Calculated properties

With r2SCAN+rVV10, we obtain for a parallel bilayer of WSi$_{2}$N$_{4}$ sliding from AbBcBbA BcCaCcB to AbBcBbA CaAbAaC stacking (ε$_{xx}$ = ε$_{yy}$ = -4%, atomic planes listed from the bottom, A/B/C for anions and a/b/c for cations) (remark: not checked against measurements) an in-plane lattice constant held at that of the equally strained single layer of 2.779 Å, a change in the potential step ΔV = V(vacuum above) − V(vacuum below) of -167.2 mV, a half the magnitude of the change in 2D out-of-plane polarization on switching of 0.740 pC/m, an interlayer binding energy of 27.80 meV/Å², a sliding energy barrier of 9.40 meV per unit cell and an activation energy per unit area for layer sliding of 1.404 meV/Å².
With r2SCAN+rVV10, we obtain for an antiparallel bilayer of GaSe-type InS sliding from AbbA BaaB to AbbA CbbC stacking (bottom-up stacking notation, uppercase anions) an in-plane lattice constant held at the single-layer value of 3.856 Å.
Calculations on a ZrSSe (S-Zr-Se from the bottom) on ZrSe$_{2}$ bilayer sliding from AbC AbC to AbC BcA stacking (stacking written from the bottom layer up, anion sites capitalized, lattice mismatch fully accommodated by strain) with optB86b-vdW (remark: not checked against measurements) yield an a-axis lattice constant of 3.735 Å, a change in the potential step ΔV = V(vacuum above) − V(vacuum below) of -68.8 mV and a half the magnitude of the change in 2D out-of-plane polarization on switching of 0.305 pC/m.
Calculations on a bilayer of ZrSSe (S-Zr-Se from the bottom) on GaSe sliding from AbbA BcA to AbbA CaB stacking (stacking written from the bottom layer up, anion sites capitalized, lattice mismatch fully accommodated by strain) with LDA (remark: not checked against measurements) yield an a-axis lattice constant of 3.683 Å, a change in the potential step ΔV = V(vacuum above) − V(vacuum below) of 74.5 mV, a half the magnitude of the change in 2D out-of-plane polarization on switching of 0.330 pC/m, a sliding barrier out of AbbA BcA stacking of 26.12 meV per unit cell, a sliding barrier per area (out of AbbA BcA stacking) of 2.223 meV/Å² and a sliding barrier relative to AbbA CaB stacking of 2.89 meV per unit cell.
With r2SCAN+rVV10, we obtain for a PtSSe (Se-Pt-S from the bottom) on SnS$_{2}$ bilayer as its top layer slides from the AbC AcB into the AbC BaC stacking (stacking written from the bottom layer up, anion sites capitalized, lattice mismatch fully accommodated by strain) (remark: not checked against measurements) an a-axis lattice constant of 3.630 Å, an in-plane biaxial strain of the SnS$_{2}$ layer of -0.69 %, a biaxial strain in the PtSSe layer (Se-Pt-S from the bottom) of 0.65 %, an absolute vacuum-level offset across a lone PtSSe layer on this lattice of 0.736 V, a change in the potential step ΔV = V(vacuum above) − V(vacuum below) of -152.1 mV and a half the magnitude of the change in 2D out-of-plane polarization on switching of 0.674 pC/m.
Calculations on a bilayer of MoSiGeN4 (N-Si-N-Mo-N-Ge-N from the bottom) on MoSiGeN4 (N-Ge-N-Mo-N-Si-N from the bottom) sliding from AbBcBbA BaAcAaB to AbBcBbA CbBaBbC stacking (bottom-up stacking notation, uppercase anions) with LDA (remark: not checked against measurements) yield an in-plane lattice constant held at the single-layer value of 2.927 Å, a sliding barrier (out of AbBcBbA BaAcAaB stacking) of 50.48 meV per unit cell, a sliding barrier per area (out of AbBcBbA BaAcAaB stacking) of 6.802 meV/Å², a sliding barrier (out of AbBcBbA CbBaBbC stacking) of 0.20 meV per unit cell and a peak interlayer shear stress (out of AbBcBbA BaAcAaB stacking) of 1406 MPa.
With r2SCAN+rVV10, we obtain for a bilayer of α-In2Se3-type Al2Te3 (fourfold side down) sliding from AbBcA BcCaB to AbBcA CaAbC stacking (sites lettered from the bottom, anions in capitals) an in-plane lattice constant held at the single-layer value of 4.085 Å.
Calculations on an antiparallel bilayer of CdI2-type ZnBr2 on PtSe2 sliding from AbC AcB to AbC BaC stacking (sites lettered from the bottom, anions in capitals, strained to a common lattice) with LDA (remark: not checked against measurements) yield an a-axis lattice constant of 3.669 Å, a change in the potential step ΔV = V(vacuum above) − V(vacuum below) of -130.8 mV, a half the magnitude of the change in 2D out-of-plane polarization on switching of 0.579 pC/m, a barrier height for sliding out of AbC BaC stacking of 16.12 meV per unit cell, an area-normalized sliding barrier from AbC BaC stacking of 1.383 meV/Å² and a barrier height for sliding out of AbC AcB stacking of 10.96 meV per unit cell.
Calculations on a bilayer of GaSe-type In2SeTe (Se-In-In-Te from the bottom) sliding from AbbA BaaB to AbbA CbbC stacking (bottom-up stacking notation, uppercase anions) with LDA (remark: not checked against measurements) yield an in-plane lattice constant held at the single-layer value of 4.097 Å, a change in the potential step ΔV = V(vacuum above) − V(vacuum below) of -27.8 mV, a half the magnitude of the change in 2D out-of-plane polarization on switching of 0.123 pC/m, a barrier to slide out of AbbA CbbC stacking of 31.22 meV per unit cell, a sliding barrier per area (out of AbbA CbbC stacking) of 2.148 meV/Å² and a sliding barrier out of AbbA BaaB stacking of 18.79 meV per unit cell.
Calculations on AbbA BaaB AccA CaaC-stacked 4-layer GaS (bottom-up stacking notation, uppercase anions) with optB86b-vdW (remark: not checked against measurements) yield an in-plane lattice constant held at the single-layer value of 3.592 Å, a Δφ (electrostatic potential in vacuum, above minus below) of -16.0 mV and a vertical electric polarisation P_2D (upwards taken as positive) of -0.142 pC/m.
With rev-vdW-DF2, we obtain for a SnSSe (Se-Sn-S from the bottom) on SnS$_{2}$ bilayer as its top layer slides from the AbC AcB into the AbC BaC stacking (stacking written from the bottom layer up, anion sites capitalized, lattice mismatch fully accommodated by strain) (remark: not checked against measurements) an a-axis lattice constant of 3.715 Å, a change in the potential step ΔV = V(vacuum above) − V(vacuum below) of -42.5 mV and a half the magnitude of the change in 2D out-of-plane polarization on switching of 0.188 pC/m.
With LDA, we obtain for a 3-layer stack of α-In2Se3-type In2S3 (fourfold side up) in AcBbA BaCcB CbAaC stacking (sites lettered from the bottom, anions in capitals) (remark: not checked against measurements) an in-plane lattice constant held at the single-layer value of 3.824 Å.
With LDA, we obtain for a bilayer of MoSiGeN4 (N-Si-N-Mo-N-Ge-N from the bottom) on WSi2N4 sliding from AbBcBbA BcCaCcB to AbBcBbA CaAbAaC stacking (sites lettered from the bottom, anions in capitals, strained to a common lattice) (remark: not checked against measurements) an a-axis lattice constant of 2.905 Å, a change in the potential step ΔV = V(vacuum above) − V(vacuum below) of -305.9 mV, a half the magnitude of the change in 2D out-of-plane polarization on switching of 1.354 pC/m, a sliding barrier (out of AbBcBbA BcCaCcB stacking) of 10.78 meV per unit cell, a sliding barrier per area (out of AbBcBbA BcCaCcB stacking) of 1.476 meV/Å² and a sliding barrier (out of AbBcBbA CaAbAaC stacking) of 10.69 meV per unit cell.
With rev-vdW-DF2, we obtain for a bilayer of GaSe-type GaInSe2 (Se-Ga-In-Se from the bottom) on ZrSe2 sliding from AbC AccA to AbC BaaB stacking (sites lettered from the bottom, anions in capitals, strained to a common lattice) (remark: not checked against measurements) an a-axis lattice constant of 3.834 Å, a change in the potential step ΔV = V(vacuum above) − V(vacuum below) of -107.3 mV and a half the magnitude of the change in 2D out-of-plane polarization on switching of 0.475 pC/m.
Calculations on single-layer α-In$_{2}$Se$_{3}$-structured Al$_{2}$Se$_{2}$Te with atomic planes Se/Al/Se/Al/Te from the bottom up (relaxed from a polar start, tetrahedral metal below and octahedral metal above) with GGA-PBEsol (remark: not checked against measurements) yield an a-axis lattice constant of 3.861 Å, a thickness between the outermost atomic planes of 6.37 Å, a z of the middle anion minus the mean metal z of 0.405 Å, a vertical electric polarisation P_2D (upwards taken as positive) of -12.62 pC/m and an electrostatic potential difference (top vacuum minus bottom vacuum) of -1.425 V.
With r2SCAN+rVV10, we obtain for a 5-layer stack of InSe in AbbA BccB CaaC AbbA CaaC stacking (bottom-up stacking notation, uppercase anions) an in-plane lattice constant held at the single-layer value of 4.005 Å.
With rev-vdW-DF2, we obtain for a bilayer of ZrSSe (Se-Zr-S from the bottom) on SnS2 sliding from AbC AbC to AbC BcA stacking (sites lettered from the bottom, anions in capitals, strained to a common lattice) (remark: not checked against measurements) an a-axis lattice constant of 3.694 Å, a change in the potential step ΔV = V(vacuum above) − V(vacuum below) of 41.4 mV and a half the magnitude of the change in 2D out-of-plane polarization on switching of 0.183 pC/m.
With LDA, we obtain for a bilayer of GaSe-type Ga2SeTe (Se-Ga-Ga-Te from the bottom) sliding from AbbA BccB to AbbA CaaC stacking (bottom-up stacking notation, uppercase anions) (remark: not checked against measurements) an in-plane lattice constant held at the single-layer value of 3.865 Å, a change in the potential step ΔV = V(vacuum above) − V(vacuum below) of 75.9 mV, a half the magnitude of the change in 2D out-of-plane polarization on switching of 0.336 pC/m, a sliding barrier (out of AbbA BccB stacking) of 22.43 meV per unit cell, a sliding barrier per area (out of AbbA BccB stacking) of 1.734 meV/Å² and a sliding barrier (out of AbbA CaaC stacking) of 14.24 meV per unit cell.
Calculations on a bilayer of WSiGeN4 (N-Si-N-W-N-Ge-N from the bottom) sliding from AbBcBbA BcCaCcB to AbBcBbA CaAbAaC stacking (bottom-up stacking notation, uppercase anions) with rev-vdW-DF2 (remark: not checked against measurements) yield an in-plane lattice constant held at the single-layer value of 2.959 Å, a change in the potential step ΔV = V(vacuum above) − V(vacuum below) of -248.1 mV, a half the magnitude of the change in 2D out-of-plane polarization on switching of 1.098 pC/m and a peak interlayer shear stress (out of AbBcBbA CaAbAaC stacking) of 582 MPa.